Calculated properties

compound, symmetry, functional, result
SrLa6OsBr12, R-3, r2SCAN+rVV10, distance between the nearest lanthanum and osmium atoms 2.83 Å; distance between the nearest lanthanum and bromine atoms 3.03 Å; distance between the nearest strontium and bromine atoms 3.04 Å
Sc5PdAl4, P4/mmm, r²SCAN, Sc 3d electron count per atom (filled states) 1.9; normalized first moment of the occupied Sc 3d projected density of states about EF -1.98 eV; Pd 4d electron count per atom (filled states) 9.3; normalized first moment of the occupied Pd 4d projected density of states about EF -3.71 eV; Al 3p electron count per atom (filled states) 2.4; normalized first moment of the occupied Al 3p projected density of states about EF -2.70 eV
SrSn6Bi2, C2/m, r2SCAN+rVV10, N_4d(EF) of Sr in states/(eV·Sr atom) 0.19; N_5s(EF) of Sn in states/(eV·Sn atom) 0.077; N_5p(EF) of Sn in states/(eV·Sn atom) 0.27; N_6s(EF) of Bi in states/(eV·Bi atom) 0.021; N_6p(EF) of Bi in states/(eV·Bi atom) 0.26
NiCu5Zn4, P4/mmm, r²SCAN, optical reflectivity R at 450 nm 51 %; optical reflectivity R at 550 nm 81 %; optical reflectivity R at 633 nm 83 %; optical reflectivity R at 650 nm 83 %
K2Hg2IrO6, C2/m, r2SCAN shifted to the HSE06 gap, RI at 589 nm (along b) 2.14; n(589 nm) for E ⊥ bc 2.23; refractive index nc at 589 nm 4.09
BaNi3Si2, C2/m, r²SCAN, width of the photon-energy range with hyperbolic dispersion 0.00 eV; average interband dielectric loss factor ε″ over the 800–2500 nm band 34
ErRhSi, Pnma, r²SCAN, imaginary part of the interband dielectric function at 0.5 eV 36; imaginary part of the interband dielectric function at 0.75 eV 33; imaginary part of the interband dielectric function at 1 eV 32; imaginary part of the interband dielectric function at 1.25 eV 23; imaginary part of the interband dielectric function at 1.5 eV 18; imaginary part of the interband dielectric function at 2 eV 13
LaPt3Ga6, P2_1/m, r²SCAN, N_5d(EF) of La in states/(eV·La atom) 0.53; N_4f(EF) of La in states/(eV·La atom) 0.091; N_5d(EF) of Pt in states/(eV·Pt atom) 0.19; N_4s(EF) of Ga in states/(eV·Ga atom) 0.034; N_4p(EF) of Ga in states/(eV·Ga atom) 0.26
SrZnSi, P6_3/mmc, r²SCAN, average net Bader charge per Sr atom 1.39 e; average net Bader charge per Zn atom -0.21 e; average net Bader charge per Si atom -1.18 e
C16H10Fe4O12S4, P-1, r2SCAN+rVV10 shifted to the HSE06 gap, long-wavelength index of refraction 1.95; high-frequency dielectric constant ε∞ 3.81; real refractive index (589 nm) 2.04; static electronic birefringence 0.081; 589 nm birefringence 0.159; νd 12
InGa2AlS6, C2/c, r²SCAN, Al 3p electron count per atom (filled states) 1.7; S 3p electron count per atom (filled states) 4.6; centre of gravity of the occupied S 3p states with respect to the top of the valence band -2.64 eV
NbMn4Rh, F-43m, r²SCAN, magnitude of e²qQ/h at the Mn site 11.5 MHz; highest Mn NQR frequency 3.31 MHz; electric field gradient Vzz at Rh 0.40 ×10²¹ V/m²; ηQ(Rh) 0.00
Bi6NbO12, R-3, r²SCAN, N_6s(EF) of Bi in states/(eV·Bi atom) 0.28; N_6p(EF) of Bi in states/(eV·Bi atom) 0.11; N_4d(EF) of Nb in states/(eV·Nb atom) 0.074; N_2p(EF) of O in states/(eV·O atom) 0.58
La3RhAg, Cmcm, r²SCAN, imaginary part of the interband dielectric function at 3 eV 11; imaginary part of the interband dielectric function at 5 eV 6.4
Y3AgGa12, P4/mmm, r²SCAN, average net Bader charge per Y atom 1.51 e; average net Bader charge per Ag atom -0.24 e; average net Bader charge per Ga atom -0.36 e
C30H15IN9, P1, r2SCAN+rVV10, average Bader volume of C 10.0 Å³; average Bader volume of H 6.2 Å³; average Bader volume of N 21.6 Å³; average Bader volume of I 45.0 Å³